Calculated properties

When AsBaCaCdP (No. 36) is calculated with MS0, the formation energy is -1.05 eV per atom.
When ordered GaAs₀.₅Sb₀.₅ (No. 122) is calculated with DFT-PBEsol, the formation energy is -0.21 eV per atom.
When Cd₂Cu₄S₅Si₂Te₃ (No. 6) is calculated with SevenNet-l3i5+D3(BJ) (machine-learned potential), the formation energy is -0.36 eV per atom.
When Sc₆PtSe₂ (scandium platinum selenide) (No. 189) is calculated with MS-B86bl (remark: doubtful: it includes the strain energy of another functional's geometry), the formation energy is -0.97 eV per atom.
We ran DFT (LDA) on strontium orthostannate (No. 138) (remark: doubtful: it includes the strain energy of another functional's geometry) and found that its formation energy is -2.75 eV per atom.
We ran DFT-HSE06 on AlBa₃Ga₂Ir₃Sr₃ (No. 8) and found that its formation energy is -0.45 eV per atom.
We ran PET-OMat-S (machine-learned potential) on intermetallic Zr₅RhZn₄ (No. 123) and found that its formation energy is -0.38 eV per atom.
When intermetallic NbTa₄Mo₄ (No. 44) is calculated with SevenNet-l3i5 (machine-learned potential), the formation energy is -0.14 eV per atom.
We ran rev-vdW-DF2 on Br₄C₃Cl₂Y₆ (No. 2) and found that its formation energy is -1.61 eV per atom.
When MoSeTe (No. 186) is calculated with OFR2 (remark: doubtful: it includes the strain energy of another functional's geometry), the formation energy is -0.50 eV per atom.
When an atomically thin sheet of NbSn₂PtS₈ (niobium tin platinum sulfide) (No. 10) (1L) is calculated with HSE06+D3(BJ) (remark: doubtful: it includes the strain energy of another functional's geometry), the formation energy is -0.53 eV per atom.
When Ge₂K₂O₇Pb₂ (No. 147) is calculated with MACE-MPA-0 (machine-learned potential), the formation energy is -1.76 eV per atom.
We ran DFT-HSE06 on intermetallic Au₃CuIn (No. 14) (remark: doubtful: it includes the strain energy of another functional's geometry) and found that its formation energy is -0.14 eV per atom.
We ran HSE06+D3(BJ) on 1T-tantalum carbosulfide (remark: doubtful: it includes the strain energy of another functional's geometry) and found that its formation energy is -1.14 eV per atom.
When LaCu2F6 (C2/m) is calculated with DFT-HSE06 (remark: doubtful: it includes the strain energy of another functional's geometry), the formation energy is -2.71 eV per atom.
When intermetallic Mg₂Ag₃In (No. 164) is calculated with SCAN+rVV10 (remark: doubtful: it includes the strain energy of another functional's geometry), the formation energy is -0.22 eV per atom.
When In₆N₂PTi₆ (No. 12) is calculated with SOGGA11 (remark: doubtful: it includes the strain energy of another functional's geometry), the formation energy is -0.74 eV per atom.
We ran DFT-PBEsol on yttrium pyrogermanate (No. 96) and found that its formation energy is -2.68 eV per atom.
We ran PET-OMat-S (machine-learned potential) on HfNb₃Ag₄Ge₈ (hafnium niobium silver germanide) (No. 107) and found that its formation energy is -0.16 eV per atom.
We ran DFT (LDA) on GeIr₂Mg₄Si (No. 187) (remark: doubtful: it includes the strain energy of another functional's geometry) and found that its formation energy is -0.53 eV per atom.
We ran DFT-r2SCAN on Cu₄Se₂SiTe₄Ti (No. 8) and found that its formation energy is -0.26 eV per atom.
When intermetallic LaPdCuSn₂ (No. 11) is calculated with DFT-HSE06 (remark: doubtful: it includes the strain energy of another functional's geometry), the formation energy is -0.78 eV per atom.
When GeSbSe₃ (No. 148) is calculated with HSE06+D3(BJ), the formation energy is -0.27 eV per atom.
We ran DFT-r2SCAN on intermetallic Sc₃RhNi₂Sn₃ (No. 189) and found that its formation energy is -0.74 eV per atom.
When intermetallic MnIr₂Ni₆ (No. 2) is calculated with r2SCAN+rVV10 (remark: not the ground state; doubtful: it includes the strain energy of another functional's geometry), the formation energy is -0.06 eV per atom.
When intermetallic VMo₃ (No. 71) is calculated with N12 (remark: doubtful: it includes the strain energy of another functional's geometry), the formation energy is -0.08 eV per atom.
We ran DFT (LDA) on intermetallic Sc₃CoCu₂ (No. 65) (remark: doubtful: it includes the strain energy of another functional's geometry) and found that its formation energy is -0.32 eV per atom.
When NiAuSn4 (P21/c) is calculated with DFT-PBEsol, the formation energy is -0.14 eV per atom.
When YRh2Sn (I4/mmm) is calculated with r2SCAN+SOC (remark: doubtful: it includes the strain energy of another functional's geometry), the formation energy is -0.83 eV per atom.
When intermetallic Sr₄Zn (No. 87) is calculated with BEEF-vdW (remark: doubtful: it includes the strain energy of another functional's geometry), the formation energy is -0.08 eV per atom.
When intermetallic Zr₂ZnAl (No. 38) is calculated with DFT-r2SCAN, the formation energy is -0.40 eV per atom.
When NbMoSe4 (C2/m) is calculated with r2SCAN+D3(BJ), the formation energy is -0.86 eV per atom.